DFT results

With DFT-r2SCAN, we obtain for the (001) surface of Ca2AuN (Cmcm) (ending in Ca2AuN over Ca2AuN) a workfunction of 3.11 eV.
Calculations on sulfur diffusing interstitially in AlAs (charge state 0) with RPA+ on HSE06's orbitals yield a migration barrier in all three dimensions of 0.89 eV.
Calculations on a nitrogen substitutional on oxygen (N_O) in In₃GaO₆ (Ia3̄) with DFT-HSE06 yield a trap level E_t − E_v (+3/+2) of 1.18 eV, a trap depth E_c − E_t (+3/+2) of 1.57 eV, an acceptor ionization energy (0/-1) of 1.91 eV and a trap depth E_c − E_t (0/-1) of 0.84 eV.
Calculations on a (112) slab of YPt₂B₂C (I4/mmm) (B-terminated, with YPt₂C beneath) with DFT-r2SCAN yield a workfunction of 4.34 eV.
Calculations on a (100) slab of Ti₂NiIr (Fm3̄m) (terminated by half a layer of Ti, with NiIr beneath) with DFT-r2SCAN yield a Δz of surface Ti (positive away from the slab center) of -0.13 angstrom.
With r2SCAN with HSE06 band edges, we obtain for a vacant vanadium site (Va_V) in Mg₂VN₃ (Cmc2₁) (defect formation energy minimized over growth conditions) (remark: further charges may be stable) a formation energy (E_F = E_g/2) of 6.02 eV.
Calculations on a (111) slab of L21 Pd₂HfIn (terminated by half a layer of In, with Pd beneath) with DFT-r2SCAN yield a workfunction of 4.60 eV.
Calculations on a (010) slab of VSe₄ (C2/c) (Se-terminated, with 2 Se beneath) with r2SCAN+rVV10 yield a surface energy γ of 0.18 J m-2.